Calculated properties

Compound  Space group  System  Functional  Remark  Result
monoclinic Ag$_{5}$ScF$_{8}$  #5  -  r2SCAN+SOC  The undoped crystal's own electrons and holes change the coefficient by 10 μV/K or more up to 10¹⁹ per cm³ at 900 K, and the second set's often at heavier doping and lower temperature too. Those values, of which some even have their sign reversed, hang on the gap, and on giving electrons and holes the same relaxation time. r2SCAN usually makes a gap too narrow. HSE06 gives these bands a gap of 2.71 eV; The holes are so heavy that they may hop rather than move in bands, which the calculation assumes  Seebeck coefficient along the most conductive principal axis at 900 K without doping -704 uV/K; thermopower S at 900 K (undoped, direction of second-highest electrical conductivity) -712 uV/K; undoped Seebeck coefficient along the third-best conducting direction at 900 K -714 uV/K
triclinic SrAg$_{2}$BiF$_{8}$  #2  -  DFT-r2SCAN  has imaginary modes; without LO-TO splitting  highest-frequency Γ mode without LO–TO splitting 399 cm^-1
orthorhombic RuSi (ruthenium monosilicide)  #71  -  DFT-r2SCAN  -  electron–phonon coupling constant λ 0.30; Σλ_ν/λ for the three lowest phonon branches (ν = 1–3) 49 %; superconducting transition temperature 0.00 K; anisotropic superconducting transition temperature 0.00 K; phonon-enhanced Sommerfeld coefficient 2.2 mJ/(K² mol of formula units); total DOS at the Fermi level (both spins) 0.36 per eV per atom
orthorhombic SiAs2  Pbam  electrons  r2SCAN+SOC  -  Seebeck coefficient at 600 K and a carrier concentration of 1e+18 cm⁻³ -596 uV/K; Seebeck coefficient at 600 K and a carrier concentration of 1e+19 cm⁻³ -400 uV/K; Seebeck coefficient at 600 K and a carrier concentration of 1e+20 cm⁻³ -222 uV/K; Seebeck coefficient at 600 K and a carrier concentration of 1e+21 cm⁻³ -100 uV/K
rhombohedral Y$_{2}$CBr$_{2}$  #166  for T = 600 K  r2SCAN+rVV10  -  heat-carrier mean free path (median) 17 nm; median group velocity of heat-carrying phonons 2.6 km/s; thermal-conductivity-weighted median phonon lifetime 5.4 ps
Y3AsS6  Cmc21  -  DFT-r2SCAN  has imaginary modes; without LO-TO splitting  highest-frequency Γ mode without LO–TO splitting 363 cm^-1
SnGe3  P-4m2  at 600 K  DFT-r2SCAN  -  cubic anharmonicity of the forces at classical thermal amplitudes as a percentage of the harmonic term 22; percentage contribution of four-phonon processes to the scattering of heat-carrying phonons 18; wave-like tunneling share of κ$_{L}$ in percent 0.00
monoclinic BaPt(SO$_{4}$)$_{2}$  #12  -  DFT-r2SCAN  -  vibrational free energy F$_{vib}$ at T = 50 K 88 meV atom⁻¹; vibrational free energy F$_{vib}$ at T = 100 K 85 meV atom⁻¹; vibrational free energy F$_{vib}$ at T = 200 K 73 meV atom⁻¹; vibrational free energy F$_{vib}$ at T = 298 K 54 meV atom⁻¹; vibrational free energy F$_{vib}$ at T = 600 K -34 meV atom⁻¹; vibrational free energy F$_{vib}$ at T = 1000 K -202 meV atom⁻¹
Cu2ZnSnS4  I-4  electrons  HSE06+SOC  -  Seebeck coefficient at 900 K and a carrier concentration of 1e+18 cm⁻³ -442 uV/K; Seebeck coefficient at 900 K and a carrier concentration of 1e+19 cm⁻³ -253 uV/K; Seebeck coefficient at 900 K and a carrier concentration of 1e+20 cm⁻³ -125 uV/K
orthorhombic Zr$_{6}$ON$_{2}$  #58  -  DFT-r2SCAN  -  temperature coefficient of resistivity at 300 K 0.40 % per K; electrical resistivity at 77 K 16 μΩ-cm; ρ$_{wire}$ (8 nm, 300 K, best of three axes) 140 μΩ-cm; current-weighted MFP at 300 K 1.8 nm; transport relaxation time τ$_{tr}$ (Drude model, 300 K) 6.8 fs; electronic part of the thermal conductivity at 300 K derived from the electrical resistivity via the W–F law 5.2 W/(m K)
Li$_{4}$Ga$_{3}$Si$_{3}$O$_{12}$Br sodalite  -  -  DFT-r2SCAN  -  rms atomic displacement of lithium per Cartesian direction at 0 K 0.087 Å; rms atomic displacement of gallium per Cartesian direction at 0 K 0.039 Å; rms atomic displacement of silicon per Cartesian direction at 0 K 0.042 Å; rms atomic displacement of oxygen per Cartesian direction at 0 K 0.057 Å; rms atomic displacement of bromine per Cartesian direction at 0 K 0.054 Å
half-Heusler HfIrSb  F-43m  -  DFT-r2SCAN  -  mean LO phonon frequency ω$_{LO}$ 25 meV
wurtzite beryllia  #186  -  DFT-r2SCAN  -  isochoric specific heat capacity (298 K) 1.00 J/(g K)
rhombohedral Ca$_{2}$YBiO$_{6}$  #146  -  DFT-r2SCAN  -  rms atomic displacement of calcium per Cartesian direction at 0 K 0.047 Å; rms atomic displacement of yttrium per Cartesian direction at 0 K 0.035 Å; rms atomic displacement of bismuth per Cartesian direction at 0 K 0.026 Å; rms atomic displacement of oxygen per Cartesian direction at 0 K 0.058 Å
tetragonal ordered Ga$_{0.5}$Al$_{0.5}$Sb  #115  n-type conduction  HSE06+SOC  -  max. power factor/τ (Seebeck magnitude ≥ 100 μV/K, T = 300 K) 3.4 ×10¹⁰ W/(m K² s); max. power factor/τ (Seebeck magnitude ≥ 100 μV/K, T = 600 K) 17 ×10¹⁰ W/(m K² s); max. power factor/τ (Seebeck magnitude ≥ 100 μV/K, T = 900 K) 66 ×10¹⁰ W/(m K² s)
monoclinic KNdGeS$_{4}$  #4  for T = 300 K  r2SCAN+rVV10  -  median speed of heat-carrying phonons along the highest-κ direction 1.7 km/s; median heat-carrier lifetime in the most thermally conductive direction 7.2 ps
β-pentalithium aluminate  -  -  DFT-r2SCAN  -  isochoric specific heat capacity (298 K) 1.36 J/(g K)
o-zirconium(IV) nitride  -  N 1s level  DFT-HSE06  -  VBM-referenced binding energy (BE) 394.24 eV
La2(SO4)3  C2/c  -  DFT-r2SCAN  -  ion-clamped dielectric constant 2.74; ionic permittivity 5.89; real part of the refractive index 1.66; Δn 0.051; below-bandgap Fresnel reflectance 0.061; electronic contribution to the polarizability 22.1 Å³ per formula unit
orthorhombic Cr$_{2}$C (dichromium carbide)  #58  -  DFT-r2SCAN  -  mean atomic volume 10.6 Å³ per atom
Mg3MoO6  R3  -  DFT-r2SCAN  -  ω$_{LO}$,max 811 cm^-1
monoclinic Sr$_{2}$YTaO$_{6}$ (strontium yttrium tantalate)  #14  for T = 300 K  DFT-r2SCAN  -  frequency at which the normalised accumulated lattice thermal conductivity reaches 50% 60 cm^-1; frequency at which the normalised accumulated lattice thermal conductivity reaches 90% 201 cm^-1
monoclinic CuAl$_{2}$O$_{4}$ (copper aluminate)  #8  for T = 600 K  DFT-r2SCAN  -  frequency at which the normalised accumulated lattice thermal conductivity for 100 nm crystallites reaches 50% 76 cm^-1; frequency at which the normalised accumulated lattice thermal conductivity for 100 nm crystallites reaches 90% 322 cm^-1
hexagonal CaAgP  #189  free holes  HSE06+SOC  -  Seebeck coefficient at 600 K and a carrier concentration of 1e+18 cm⁻³ 164 uV/K; Seebeck coefficient at 600 K and a carrier concentration of 1e+19 cm⁻³ 183 uV/K; Seebeck coefficient at 600 K and a carrier concentration of 1e+20 cm⁻³ 69 uV/K
Ca5Ge3  I4/mcm  electrons  r2SCAN+SOC  The undoped crystal's own electrons and holes change the coefficient by 10 μV/K or more up to 10²⁰ per cm³ at 300 K, up to 10²⁰ at 600 K and up to 10²⁰ at 900 K, and the second set's often at heavier doping and lower temperature too. Those values hang on the overlap, and on giving electrons and holes the same relaxation time. r2SCAN can close a real gap. HSE06 gives these bands no gap  Seebeck coefficient at 900 K and a carrier concentration of 1e+18 cm⁻³ -45 uV/K; Seebeck coefficient at 900 K and a carrier concentration of 1e+19 cm⁻³ -46 uV/K; Seebeck coefficient at 900 K and a carrier concentration of 1e+20 cm⁻³ -50 uV/K; Seebeck coefficient at 900 K and a carrier concentration of 1e+21 cm⁻³ -63 uV/K
trigonal Sr$_{3}$Ga$_{3}$Ge$_{2}$SbO$_{14}$  #150  -  DFT-r2SCAN  -  ion-clamped dielectric constant 3.25; ionic permittivity 9.80; real part of the refractive index 1.80; Δn 0.026; below-bandgap Fresnel reflectance 0.082; electronic contribution to the polarizability 31.9 Å³ per formula unit
tetragonal Sr$_{4}$BiSbO  #107  -  r2SCAN and r2SCAN+rVV10  signs depend on the cell's orientation  purely electronic Pockels coefficient r13 0.51 pm/V; purely electronic Pockels coefficient r51 0.55 pm/V; purely electronic Pockels coefficient r33 -0.74 pm/V
LaY3V4O16  C222  at 300 K  DFT-r2SCAN  -  frequency at which the normalised accumulated lattice thermal conductivity reaches 50% 68 cm^-1; frequency at which the normalised accumulated lattice thermal conductivity reaches 90% 180 cm^-1
Na2MnSiO4  Pc  at 300 K  r2SCAN+U  -  phonon thermal conductivity 4.7 W/(m K); isotopically pure κ$_{ph}$ 4.7 W/(m K); lattice contribution to the thermal conductivity with 100 nm grains 3.2 W/(m K); lattice thermal diffusivity α$_{L}$ 2.0 mm²/s; constant-volume heat capacity 2.37 MJ/(m³ K); anharmonic phonon line width in % of frequency (heat-capacity-weighted average) 2.7
orthorhombic InGaSeS$_{2}$  #36  for T = 300 K  r2SCAN+rVV10  -  phonon thermal conductivity 4.6 W/(m K); isotopically pure κ$_{ph}$ 4.6 W/(m K); lattice contribution to the thermal conductivity with 100 nm grains 2.6 W/(m K); lattice thermal diffusivity α$_{L}$ 2.8 mm²/s; constant-volume heat capacity 1.63 MJ/(m³ K); anharmonic phonon line width in % of frequency (heat-capacity-weighted average) 2.0
monoclinic Y$_{2}$NiRhO$_{6}$  #14  for T = 300 K  r2SCAN+U  -  phonon thermal conductivity along the a axis 5.4 W/(m K); κ$_{L}$,b 6.1 W/(m K); c-axis phonon thermal conductivity k$_{ph}$ 5.2 W/(m K)
CsPbF3  R3c  -  DFT-r2SCAN  -  formation energy -2.71 eV per atom